Al(CH3)3Cl(a) → Al(CH3)2Cl(a) + CH3(a) on the rhodium (100) surface
functional: optB88-vdW//rev-vdW-DF2
remark: the same calculation in rev-vdW-DF2 missed its lab check; further bonds break past the saddle
intrinsic activation energy of the surface step, from the adsorbed reactant: 0.09 eV

the aqueous cleavage of the In-As bond of In(OH)2(H2O)-AsH2 (a cluster model of InAs) by OH⁻, 6 further explicit waters, etchant at 1 mol/L, hydrolysis
functional: LC-ωPBE-D3(BJ)/SMD//B3LYP-D4
remark: this method missed its lab check; the metal has fewer neighbors than in many solids, so may react far more easily than its film; the metal may hold too few waters; ωB97M-V's barriers on metals are below measured ones
activation free energy at 25 °C (largest rise from the reactants or any earlier minimum): 100.4 kJ mol⁻¹
log10 of the per-bond transition state theory rate in s⁻¹ at 25 °C in 1 M etchant: -4.8

two-HF pathway for Si–N cleavage of the silicon nitride model cluster Si(NH2)(OH)2-NHSiH3 in water, 3 extra explicit H2O, [preassociated etchant] = 1 M, associative mechanism
functional: ωB97M-V/C-PCM//B3LYP-D4
remark: this method missed its lab check
G_rel of the reactant complex (RC) at 25 °C, with the infinitely separated reactants set to zero: -11.0 kJ mol⁻¹
ΔG‡(TS1) vs. separated reactants (Si–F formation + H transfer, 25 °C): 8.7 kJ mol⁻¹
ΔG of the first intermediate (adduct) vs. separated reactants at 25 °C: -41.1 kJ mol⁻¹
ΔG‡ of TS2 (2 H transfers) measured from the separated reactants at 25 °C: -5.0 kJ mol⁻¹
Gibbs energy ΔG of the 2nd intermediate (addition complex) relative to the infinitely separated reactants at 25 °C: -45.6 kJ mol⁻¹
relative Gibbs energy of the post-reaction complex (25 °C, separated reactants as zero): -92.6 kJ mol⁻¹

sinoite (Si2N2O), N–N complex (NO–NO), charge -1, spin 1/2, about Cs symmetry, nucleus: Si with 4 N at 1.70 to 1.73 Å, 1.7 Å from the atom with the most spin, mean of 2 alike
functional: PBEsol on HSE06 geometries
remark: this charge is never the stable one
integrated spin magnetization in the atom's Voronoi volume: 0.003 electrons

clean (110)-oriented InP surface, surface P atom (bonded to 3 In, and to Si of the adsorbate; 0.4 Å below the adsorbate-free surface's top heavy atom) beside reacted SiHCl3 (split into Cl2HSi (on P) and Cl (on In)), areal coverage of 0.68 per square nanometer
functional: r2SCAN on r2SCAN+rVV10 geometries
remark: other products may be lower
Bader charge on P in the ground state: -1.20 e
Q_Bader of P (final state, incl. core-hole charge): -1.13 e

HI(ads) → H(ads) + I(ads) on Al/Rh-terminated RhAl(110) with a preadsorbed P coverage of 7.9 nm⁻², slab area 1.01 × 10⁻¹⁴ cm² per cell
functional: r2SCAN+rVV10//rev-vdW-DF2
remark: the same calculation in rev-vdW-DF2 missed its lab check on clean surfaces' barriers; the layer has a lower arrangement that the search missed; the search may have missed a lower arrangement of the layer; no saddle, as the path falls straight to the products; a reactant or product has no intact minimum
peak energy of the proposed reaction pathway with respect to the gaseous reactant: -0.49 eV

gas-phase dissociative electron attachment e⁻ + Zr(SiMe3)(OMe)3 → Zr(OMe)3⁻ + SiMe3
functional: B2GP-PLYP-D3(BJ)//ωB97X-D3(BJ)
remark: not checked against measurements
reaction threshold energy from thermochemistry at 0 K: 2.31 eV

amorphous In-Ga-Zn oxide (In:Ga:Zn = 2:3:1), O atom (bonded to 1 In and 2 Ga; 2.74 Å from the defect) (the higher in coupling of 2 such) at interstitial H (charge -1; as H on metal; nearest metals In at 1.9 Å, In at 2.0 Å, Ga at 3.0 Å, Ga at 3.2 Å and In at 3.4 Å)
functional: HSE06 on r2SCAN geometries
remark: such values missed their lab check; a learned potential made the glass; the structure isn't a minimum in HSE06; usually not the lowest form at this charge
¹⁷O quadrupolar coupling constant C_Q: 5.66 MHz

fluorinated monoclinic ZrO2(-111) surface at a F coverage of 18.0 nm⁻², reaction Zr* + F* + Htfac(g) → Zr(tfac)* + HF(g) (tfac = trifluoroacetylacetonate) at a top Zr atom (originally bonded to 6 F; already out on the surface, 6.4 Å from its lattice site), after surface restructuring, in a cell of 1.33 nm²
functional: r2SCAN+rVV10
remark: not checked against measurements; the surface has many rebuilt forms, and lower ones may exist; the surface is metastable, as it has a lower form
ΔE of ligand uptake: -0.99 eV

MgO in Fm-3m, Ti on Mg's site next to a vacancy of O, charge -1, spin 3/2, about C4v symmetry, nucleus: O with 6 Mg at 2.06 to 2.15 Å, 3.57 Å from the atom with the most spin, mean of 4 alike
functional: HSE
isotropic ¹⁷O hyperfine constant A_iso: -7.50 MHz
A_dip(¹⁷O) (A∥ = A_iso + 2A_dip): -1.03 MHz
¹⁷O quadrupole coupling constant: 0.25 MHz
EFG asymmetry parameter η: 0.09
integrated spin magnetization in the atom's Voronoi volume: 0.020 electrons
s-orbital spin population in the atom's PAW sphere: 0.002 electrons

hydroxylated β-Ga2O3(010), with 5.8 terminal OH and 5.8 bridging OH per nm², reaction O-H* + Sn(OMe)4 → O-Sn(OMe)3* + MeOH (first ligand exchange), 1.37 nm² cell
functional: r2SCAN+rVV10
length of the newly formed Sn-O bond in the product: 2.13 Å

Si3Ge (space group P-4m2) in which Al replaces 0.521% of the Si atoms (1.9×10²⁰ cm⁻³), ordered alloy, periodic neutral dopants, site beside 2 Si and 2 Ge, undoped r2SCAN lattice, site symmetry mm2, no SOC
functional: TASK on r2SCAN geometries
remark: not checked against measurements; another form is close in energy, and other methods may prefer it
EC at 0.33 of ΓZ minus E_CBM (undoped host): 0.254 eV
doping-induced change in the energy of the electron valley at 0.33 along the Γ→Z line above the conduction band edge: 0.002 eV

gas-phase dissociative ionization e⁻ + BMe3(SMe2) → BMe2(SMe2) + CH3⁺ + 2 e⁻
functional: B2GP-PLYP-D3(BJ)//ωB97X-D3(BJ)
remark: not checked against measurements
reaction threshold energy from thermochemistry at 0 K: 13.48 eV

TaP in I41md, free-standing 0.57 nm thick (001) film, 4 atomic layers, unlike faces with the top one Ta-terminated, with 9 N atoms/nm² adsorbed in an ordered layer on the top face, 300 K, current along the more conductive in-plane <100> axis
functional: PBEsol + non-self-consistent spin-orbit coupling on rescaled r2SCAN geometries
remark: not checked against measurements
G_ball/W (ΔEF = -0.2 eV): 6.57 G₀/nm
G_ball/W (ΔEF = -0.1 eV): 7.51 G₀/nm
G_ball/W (ΔEF = +0.1 eV): 4.94 G₀/nm
G_ball/W (ΔEF = +0.2 eV): 4.28 G₀/nm

NbN in Fm-3m, under uniaxial strain perpendicular to (100), in-plane lattice parameters fixed
functional: GGA-PBEsol
remark: not checked against measurements; in r2SCAN the structure is unstable, or nearly so, even before it's strained; earlier instabilities weren't tested
σ_ideal (uniaxial strain, first true-stress peak): 36.5 GPa
ε_eng at peak tensile stress: 15 %

ZnO, Mg–Sn complex (MgZn–SnZn), net charge +1, electron spin 1/2, roughly Cs local symmetry
functional: HSE
remark: probably depends on the cell's size
net unpaired spin on all magnesium atoms combined: 0.01 electrons
net unpaired spin on all oxygen atoms combined: 0.58 electrons
net unpaired spin on all tin atoms combined: 0.19 electrons
net unpaired spin on all zinc atoms combined: 0.23 electrons

indium gallium oxide (amorphous, 1 In per 2 Ga), In atom (bonded to 6 O at 2.15 to 2.28 Å), defect-free quenched configuration #4
functional: LAK on r2SCAN geometries
remark: such values missed their lab check, which had only other elements; a learned potential made the glass
QCC C_Q for In-115: -107 MHz

Si3H8 coadsorbed with a pre-existing acetylacetonate adlayer (1.9 acac per nm²) on a Ni/Si-terminated NiSi(111) slab, 1.54 nm² cell, acac: acetylacetonate
functional: rev-vdW-DF2
remark: an adsorbed state may be short-lived
length of the longest Si-H bond within the adsorbed species: 1.50 Å
r_max(Si–Si), adsorbate-internal bonds: 2.35 Å

(Na, Nb) co-substituted perovskite BaTiO3 (1 Na on Ba sites and 1 Nb on Ti sites per 8 formula units), single-domain crystal at 0 K modeled by one zero-stress SQS, strain held fixed, space group R3m, pseudocubic lattice constants a ≤ b ≤ c
functional: GGA-PBEsol
remark: the same calculation in r2SCAN+rVV10 missed its lab check; the cell is polar, so this may be a frozen ferroelectric's response
smallest principal component of the static permittivity tensor: 50.5
intermediate principal value of the static permittivity tensor: 81.9
largest principal component of the total (electronic + ionic) static dielectric tensor: 81.9

indium gallium oxide (amorphous, 2 In per 1 Ga), O atom (bonded to 3 In and 1 Ga at 1.86 to 2.41 Å), defect-free quenched configuration #4
functional: LAK on r2SCAN geometries
remark: such values missed their lab check; a learned potential made the glass
¹⁷O quadrupolar coupling constant C_Q: 2.84 MHz

amorphous SiO2 surface at a coverage of 4.1 F atoms per nm², N atom (bonded to C and N) of intact adsorbed 1,2,4-triazole, areal coverage of 0.69 per square nanometer
functional: r2SCAN on r2SCAN+rVV10 geometries
remark: one small patch, and a learned potential made the glass; the surface is metastable, as it has a lower form
Bader charge on N in the ground state: -0.68 e
Q_Bader of N (final state, incl. core-hole charge): -0.70 e
core-hole-induced increase in the adsorbate's Bader electron count (overestimates CT): 0.09

MoF6 adsorbed on Si-terminated Mo3Si(110) precovered with 17.7 Mo per nm², 1.35 nm² cell
functional: r2SCAN+rVV10//rev-vdW-DF2
remark: the same calculation in rev-vdW-DF2 missed its lab check on clean surfaces; it may split as it lands; it binds differently on the clean surface
adsorption energy penalty vs. the clean surface (positive = weaker binding): -3.90 eV

Os in P63/mmc, dissolved Cd
functional: RPBE on r2SCAN geometries
remark: the same calculation in r2SCAN missed its lab check on differences between solutes
activation energy for vacancy-mediated diffusion at equilibrium, referenced to the most stable site: 5.43 eV

WF6 adsorbed on α-Al2O3(1-102) fluorinated to 8.2 terminal (μ1) F and 8.2 bridging F per nm², not dissociated, surface concentration 0.82E14 cm-2
functional: r2SCAN+rVV10
remark: the surface is metastable, as it has a lower form; a bond of the surface opens
distortion energy of the surface on adsorption: 0.76 eV
distortion energy of the adsorbate, E_dist,ads: 0.42 eV
interaction energy between the deformed adsorbate and the deformed surface: -2.17 eV
ΔEc,nl on adsorption (nonlocal dispersion term): -0.26 eV

H_i near the o-HfO2(100)/a-SiO2 interface, 6.4 Å deep in the amorphous SiO2 measured from interface #1, number of bonds: 1 to O for charge +1 e, 1 to Si for charge -1 e
functional: TASK
remark: one site in one model; a metastable level in HSE06; the H stays a proton, with its electrons on the stack's own atoms; its depth differs with its charge; the same calculation in HSE06 missed its lab check
thermodynamic transition level (0/-1) with respect to the valence band maximum of orthorhombic HfO2: 3.31 eV

reconstructed clean β-Si3N4(0001), one impact of a neutral 15 eV Ar atom, incident along the surface normal, impact point 0.1 Å from the centre of the widest gap among the topmost atoms, path 0.24 Å from N at 1.7 Å below the top and 1.54 Å from Si at 1.9 Å below the top, substrate at 0 K, depths relative to the highest host atom, positive downward
functional: r2SCAN molecular dynamics
remark: one trajectory, not a mean
substrate kinetic energy Ek at 1.3 fs: 0.00 eV
substrate kinetic energy Ek at 8.9 fs: 0.00 eV
substrate kinetic energy Ek at 16.8 fs: 0.14 eV
substrate kinetic energy Ek at 24.1 fs: 2.22 eV
substrate kinetic energy Ek at 28.2 fs: 4.53 eV
substrate kinetic energy Ek at 64.9 fs: 3.35 eV

otherwise hydrogen-terminated Si(110) surface, band of the Ge-Si stretch of SiH2 bonded to C and Ge (one mode per cell) at the reacting site after the step SiH3CH3(g) → SiH2CH3* + H* (at two bonded surface atoms (bare Ge and bare Ge)), computational cell 1.3 nm² in area
functional: GGA-PBEsol
remark: the product may have lower forms; less sure, as it couples to atoms that were held
ω_harm: 329 cm-1

lone Na ad-atom on Fe(100)
functional: r2SCAN+rVV10
remark: this method missed its lab check on barriers
adatom migration barrier for hopping in the most favourable direction: 0.071 eV

amorphous In-Zn oxide (In:Zn = 1:1), O atom (bonded to 4 In; to 3 In and 1 Zn without the defect; 2.44 Å from the defect) at an O vacancy with one H 2.3 Å away (charge -1; as H on metal; the missing O was bonded to 1 In and 3 Zn; the metals nearest to the vacant site are In at 1.5 Å, Zn at 1.7 Å, Zn at 1.9 Å, Zn at 2.4 Å and Zn at 3.4 Å)
functional: HSE06 on r2SCAN geometries
remark: such values missed their lab check; a learned potential made the glass; it may ionize in a larger cell; metals trap two of the electrons, and in HSE06 such forms are almost never as stable as charge +1
¹⁷O quadrupolar coupling constant C_Q: 3.27 MHz

a-GeO2, one N2 molecule, at one cell's bottleneck, in a ring of 11 Ge and 11 O atoms, centred 1.72 Å from the nearest atom of the undisturbed glass, closest contact N to O 2.57 Å, at the transition state
functional: r2SCAN+rVV10
remark: a learned potential made the glass; the top is approximate, as no saddle converged
net AIM charge on the molecule: -0.03 e
molecular bond length: 1.114 Å
Δr_max of the host atoms: 1.29 Å
ΔE_strain of the amorphous host: 0.84 eV

SiC in P6_3mc, S_C at the Si core of the vacancy-type Frank partial, 4H polytype, b = 1/4[0001], line direction ⟨11-20⟩, fault plane (0001), lowest-energy core found, one defect every 12.3 Å along the line
functional: r²SCAN
remark: this method missed its lab check in Si
dislocation binding energy for a Fermi level 0.57 eV above the valence band maximum, positive if attractive: 1.79 eV
dislocation binding energy for a Fermi level 1.74 eV above the valence band maximum, positive if attractive: 2.64 eV

Al2O3/cation-terminated In0.5Ga0.5As(001), Ga atom (bonded to 2 O at 1.84 to 1.85 Å and 2 As at 2.42 to 2.46 Å; 1.9 Å from the defect's centre; 0.9 Å into the In0.5Ga0.5As from the interface) at an O vacancy (charge +2; at the interface) in a stack
functional: PBEsol ΔSCF on HSE06 geometries
remark: atoms' shifts narrowly missed their lab check; one small model of the interface; the alloy is an ordered stand-in
Ga 2p core-level shift (CLS) from the mean binding energy inside the In0.5Ga0.5As in the absence of the defect: -0.04 eV
gallium 2p chemical shift excluding final-state screening, referred to the average photoemission line inside the In0.5Ga0.5As without the defect: -0.60 eV
final-state contribution to the Ga 2p binding-energy shift relative to the mean line inside defect-free In0.5Ga0.5As: 0.56 eV